compound  space group  case  theory  mean relative phonon linewidth at 150 K (BTE, r2SCAN+U) [%]  coherence fraction κ<sub>C</sub>/κ<sub>L</sub> at 150 K (r2SCAN+U, BTE) [%]
copper molybdate  #14  temperature: 150  Boltzmann equation in r²SCAN+U  2.44  19.94